Calculated properties

According to r2SCAN, Hf4ZrRh5 (space group P4/mmm) has a states at the Fermi level per eV per atom of its element (Hf 5d) of 0.62, a states at the Fermi level per eV per atom of its element (Zr 4d) of 1.35 and a states at the Fermi level per eV per atom of its element (Rh 4d) of 0.59.